First-principles data

aqueous scission of the vanadium–oxygen bond in VO(OH)2-OVO(OH)2 (a molecular model for V2O5) by HF in the presence of H3O⁺, 3 additional explicit water molecules, 1 M preassociated etchant, incoming ligand binds to the metal first by ωB97M-V/C-PCM//B3LYP-D4 (remark: this method missed its lab check; the change with temperature is unreliable; the metal has fewer neighbors than in many solids, so may react far more easily than its film; the metal may hold too few waters; ωB97M-V's barriers on metals are below measured ones; forms with a further bridge, which can be much lower, were left out) → log₁₀(k_TST/s⁻¹) per bond (80 °C, [preassociated etchant] = 1 M) 3.7
aqueous cleavage of the Si-C bond of Si(OH)2F-CH2SiH3 (a cluster model of SiC or SiCO) by OH⁻ with N(CH3)4⁺, extra explicit H2O: 3, etchant: 1 mol/L, preassociated, mechanism: associative by PBE0-D3(BJ)/SMD//B3LYP-D4 (remark: this method missed its lab check; the change with temperature is unreliable) → log₁₀(k_TST/s⁻¹) per bond (80 °C, [preassociated etchant] = 1 M) -4.8
Ge-S bond oxidation in an aqueous medium with H2O2 as the oxidizing agent (GeS2 represented by a GeH2(OH)-SGeH3 cluster), stepwise oxidative pathway, 1 M etchant, 3 added explicit waters by ωB97M-V/C-PCM//B3LYP-D4 (remark: this method missed its lab check; B3LYP-D4 and ωB97M-V disagree, so the saddle may be misplaced; probably too high, as this functional overestimates saddles with a long O-O bond) → per-bond log10 TST rate (rate in s⁻¹) for 1 M etchant at T = 25 °C -14.3
the aqueous oxidation of the Ge-Se bond of GeH2(OH)-SeGeH3 (a cluster model of GeSe) by H2O2, 3 further explicit waters, etchant at 1 mol/L, multistep oxidation by r2SCAN-D4/SMD//B3LYP-D4 (remark: this method missed its lab check; the change with temperature is unreliable; B3LYP-D4 and ωB97M-V disagree, so the saddle may be misplaced) → per-bond log10 TST rate (rate in s⁻¹) for 1 M etchant at T = 80 °C 0.8
OH⁻-mediated Si–N bond breaking in the SiF3-N(SiH3)2 cluster model of silicon nitride in water, microsolvated by 6 extra waters, 1 mol/L etchant, associative route by PBE0-D3(BJ)/SMD//B3LYP-D4 (remark: this method missed its lab check; the change with temperature is unreliable; ωB97M-V's Si-N barriers are far below those from measured etch rates) → per-bond log10 TST rate (rate in s⁻¹) for 1 M etchant at T = 80 °C 1.7
oxidation by aqueous H2SO5 of the Ge–H bond in SiGe modeled as a GeH(SiH3)2–H cluster, 3 extra waters included explicitly, relative to the preassociated etchant at 1 M, single-step oxidation path by ωB97M-V/C-PCM//B3LYP-D4 (remark: this method missed its lab check; the change with temperature is unreliable; B3LYP-D4 and ωB97M-V disagree, so the saddle may be misplaced; probably too high, as this functional overestimates saddles with a long O-O bond; ωB97M-V's barriers for Ge and SiGe are far above those from measured etch rates) → log₁₀(k_TST/s⁻¹) per bond (80 °C, [preassociated etchant] = 1 M) -9.9, log₁₀(k_TST/s⁻¹) per bond (130 °C, [preassociated etchant] = 1 M) -8.1
SiH(GeH3)(OH)-GeH3 + OH⁻ + N(CH3)4⁺ reaction (aqueous, Si-Ge cleavage, SiGe cluster model), extra explicit H2O: 3, etchant: 1 mol/L, preassociated, mechanism: associative by ωB97M-V/C-PCM//B3LYP-D4 (remark: this method missed its lab check; the change with temperature is unreliable; ωB97M-V's barriers for Ge and SiGe are far above those from measured etch rates) → log₁₀(k_TST/s⁻¹) per bond (80 °C, [preassociated etchant] = 1 M) 5.5
aqueous cleavage of the Si-H bond of SiH-H on an edge of a ten-atom cage cut from silicon and capped with H, as on a (100) face (a cluster model of silicon) by OH⁻ with N(CH3)4⁺, extra explicit H2O: 3, etchant: 1 mol/L, preassociated, mechanism: associative by LC-ωPBE-D3(BJ)/SMD//B3LYP-D4 (remark: this method missed its lab check; the change with temperature is unreliable; B3LYP-D4 and ωB97M-V disagree, so the saddle may be misplaced) → log₁₀(k_TST/s⁻¹) per bond (80 °C, [preassociated etchant] = 1 M) 2.7
NH3-facilitated water attack on cluster-modeled SiGe (Si(GeH3)3-GeH3) with Si-Ge bond rupture in an aqueous medium, microsolvated by 3 extra waters, 1 mol/L etchant, associative route by ωB97M-V/C-PCM//B3LYP-D4 (remark: this method missed its lab check; the change with temperature is unreliable; ωB97M-V's barriers for Ge and SiGe are far above those from measured etch rates) → per-bond log10 TST rate (rate in s⁻¹) for 1 M etchant at T = 80 °C -2.0
water-induced B-N bond scission in the B(NH2)2-NHB(NH2)2 model cluster for boron nitride, aqueous phase, associative reaction in pure water with 3 more waters included explicitly by LC-ωPBE-D3(BJ)/SMD//B3LYP-D4 (remark: this method missed its lab check; the change with temperature is unreliable) → log₁₀(k_TST/s⁻¹) per bond (pure H₂O, 80 °C) -2.8, log₁₀(k_TST/s⁻¹) per bond (pure H₂O, 160 °C) -1.5
Si-O bond breaking in Si(OH)3-OSi(CH3)3 by acid hydrolysis with aqueous H3O⁺, as a cluster model of a silylated oxide or low-k film, microsolvated by 3 extra waters, 1 mol/L etchant, associative route by ωB97M-V/C-PCM//B3LYP-D4 (remark: this method missed its lab check; the change with temperature is unreliable; probably too high, as the hydronium must stay beside the bond) → per-bond log10 TST rate (rate in s⁻¹) for 1 M etchant at T = 80 °C -2.2, per-bond log10 TST rate (rate in s⁻¹) for 1 M etchant at T = 160 °C -1.4
cleavage of the Ti–O bond by aqueous F⁻ in the Ti(OH)3-OTi(OH)3 cluster model of TiO2, 2 additional explicit waters, etchant concentration 1 mol/L, via initial coordination of the entering group to the metal by ωB97M-V/C-PCM//B3LYP-D4 (remark: this method missed its lab check; the change with temperature is unreliable; the metal has fewer neighbors than in many solids, so may react far more easily than its film; the metal may hold too few waters; ωB97M-V's barriers on metals are below measured ones; forms with a further bridge, which can be much lower, were left out) → per-bond log10 TST rate (rate in s⁻¹) for 1 M etchant at T = 80 °C 7.4
attack of aqueous OH⁻ that breaks the Si–Si bond of the Si cluster model SiH3-SiH3, without additional explicit water molecules, etchant 1 mol L⁻¹, associative route by DLPNO-CCSD(T)/CBS//B3LYP-D4 plus ωB97M-V/SMD solvation (remark: this method missed its lab check; the change with temperature is unreliable; the vibrations don't confirm a saddle; with so few waters the barrier may be far off) → per-bond log10 TST rate (rate in s⁻¹) for 1 M etchant at T = 80 °C 7.4
HF2⁻-induced splitting of Ti(OH)3-OTi(OH)3 (TiO2 model cluster) at its Ti–O bond under aqueous conditions, 4 additional explicit waters, etchant concentration 1 mol/L, via initial coordination of the entering group to the metal by LC-ωPBE-D3(BJ)/SMD//B3LYP-D4 (remark: this method missed its lab check; the change with temperature is unreliable; the metal has fewer neighbors than in many solids, so may react far more easily than its film; the metal may hold too few waters; ωB97M-V's barriers on metals are below measured ones; forms with a further bridge, which can be much lower, were left out) → per-bond log10 TST rate (rate in s⁻¹) for 1 M etchant at T = 80 °C 7.4
Si–O bond cleavage in SiF3-OSiH3 (a cluster model of SiO2) by HF in aqueous solution, microsolvated by 6 extra waters, 1 mol/L etchant, associative route by r2SCAN-D4/SMD//B3LYP-D4 (remark: this method missed its lab check; the change with temperature is unreliable; rough, as its top isn't a saddle) → per-bond log10 TST rate (rate in s⁻¹) for 1 M etchant at T = 80 °C 7.6
the aqueous cleavage of the In-N bond of In(OH)2(H2O)-NH2 (a cluster model of InN) by HCl, 3 further explicit waters, etchant at 1 mol/L, its parts already together, a path on which the metal first binds the new group by PBE0-D3(BJ)/SMD//B3LYP-D4 (remark: this method missed its lab check; the change with temperature is unreliable; the metal has fewer neighbors than in many solids, so may react far more easily than its film; the metal may hold too few waters; ωB97M-V's barriers on metals are below measured ones) → log₁₀(k_TST/s⁻¹) per bond (80 °C, [preassociated etchant] = 1 M) 5.7